First-principles data

Within HSE06 on r2SCAN geometries, an H atom (neighbours Ga at 1.53 Å (which has 3 O); nearest O at 2.35 and 2.49 Å) at interstitial H (charge -1; as H on metal; nearest metals Ga at 1.5 Å, Ga at 2.5 Å, Zn at 2.8 Å, Ga at 3.3 Å and Ga at 3.4 Å) in underdense amorphous InGaZnO₄ of density 5.53 g/cm³ (remark: such values missed their lab check, which had only other elements; a learned potential made the glass; usually not the lowest form at this charge; includes a lasting rearrangement of the glass) is found to have a nuclear quadrupole coupling constant C_Q of ²H of 0.085 MHz and a quadrupole asymmetry parameter η of 0.11.
The reaction HfCp(NMe2)3 → C11H22HfN3* + H* (by C-H scission; HfCp(NMe2)3 = (cyclopentadienyl)tris(dimethylamido)hafnium) at a full inhibitor layer of diethyl sulfide (bound by Et2S → C2H5S* + C2H5*; 2.5 per nm²), less one molecule per cell, on bare Ru(0001) (1.57 nm² cell, gas at 10 Pa) was studied in transition-state theory on optB88-vdW//r2SCAN+rVV10 (remark: not checked against measurements; assumes that the H is carried off; with estimated vibrations), where its base-10 logarithm of the per-site net rate in s⁻¹ at 150 °C, assuming no competing reactions equals 3.7, its base-10 logarithm of the per-site net rate in s⁻¹ at 250 °C, assuming no competing reactions equals 2.7 and its base-10 logarithm of the per-site net rate in s⁻¹ at 350 °C, assuming no competing reactions equals 1.2.
One HCl molecule in densified form of amorphous SiO₂ (at one cell's bottleneck, in a ring of 11 Si and 11 O atoms, centred 1.39 Å from the nearest atom of the undisturbed glass, closest contact H to O 2.03 Å) was studied in transition-state theory on r2SCAN+rVV10 (remark: not checked against measurements; the glass is a bond-switching model; for the intact gas, which may also react with the glass; uncertain by an order of magnitude or more; a real film may be far more permeable), where its log10(P in mol/m/s/Pa) for the given cell, dilute-gas regime, 25 °C equals -68.8, its log10(P in mol/m/s/Pa) for the given cell, dilute-gas regime, 200 °C equals -48.9, its log10(P in mol/m/s/Pa) for the given cell, dilute-gas regime, 400 °C equals -38.8 and its log10(P in mol/m/s/Pa) for the given cell, dilute-gas regime, 900 °C equals -28.5.
Within transition-state theory on r2SCAN+rVV10, the etch step Cl2(g) → Cl (on a further Ge) + Cl (on a further Si), with the surface's Ge-Si parted (the first reaction of Cl2 near the Ge-Si dimer bond of (*Si)2(*SiH)GeH) on Si₀.₅Ge₀.₅(100) (2×1) reconstruction with one H on each atom of the dimers (at a site where one Ge atom starts bonded to H at 1.54, Si at 2.40, Si at 2.41, Si at 2.44 Å, 1.22 nm² cell) (remark: this method missed its lab check on barriers; another bond may react more easily; one random arrangement of the alloy) is found to have a base-10 logarithm of the forward rate per unoccupied site in s⁻¹, from the gas at 1 Torr, 25 °C of 0.6, a base-10 logarithm of the forward rate per unoccupied site in s⁻¹, from the gas at 1 Torr, 250 °C of 1.4, a base-10 logarithm of the forward rate per unoccupied site in s⁻¹, from the gas at 1 Torr, 600 °C of 2.0, a log10 of the surface reaction rate constant in s⁻¹ at 25 °C, from the adsorbed state of 6.6, a log10 of the surface reaction rate constant in s⁻¹ at 250 °C, from the adsorbed state of 8.9 and a log10 of the surface reaction rate constant in s⁻¹ at 600 °C, from the adsorbed state of 10.1.
AlMe2(OiPr) adsorbed on hydroxylated monoclinic HfO2(-111), with 2.3 terminal OH, 2.3 bridging OH and 2.3 H2O per nm² (coverage 0.76 per nm², intact) was studied in rev-vdW-DF2//r2SCAN+rVV10 (remark: not checked against measurements; counts from the monomer, though the vapour can be largely dimers), where its ΔE_ads (negative means binding) equals -1.88 eV.
a free-standing (101) film of 8 cation layers cut from polar orthorhombic (Pca21) ZrO2 (polar axis c, at -3% biaxial strain, with 1 × (OH⁻ added on the positive face and H⁺ added on the negative face) per 35 Å² cell) was studied in r2SCAN+rVV10 (remark: not checked against measurements), where its ⟨d_bond⟩ in cation layer 1 from the P+ face equals 2.068 angstrom, its ⟨d_bond⟩ in cation layer 2 from the P+ face equals 2.154 angstrom, its ⟨d_bond⟩ in cation layer 3 from the P+ face equals 2.138 angstrom, its ⟨d_bond⟩ in cation layer 4 from the P+ face equals 2.127 angstrom, its ⟨d_bond⟩ in cation layer 5 from the P+ face equals 2.126 angstrom and its ⟨d_bond⟩ in cation layer 6 from the P+ face equals 2.126 angstrom.
the reaction Ir(CH2CHCH2)3(g) + 3/2 H2(g) → Ir(s) + 3 CH3CHCH2(g) was studied in CCSD(T) with measured sublimation enthalpies, where its 298 K reaction enthalpy equals -1.79 eV.
Within optB88-vdW//rev-vdW-DF2, the surface reaction MoF₅_ads → MoF₄_ads + F_ads on single-crystal Mo(110) (remark: this method puts whole depositions too far uphill) is found to have a Δ_rE for separately adsorbed species of -0.64 eV.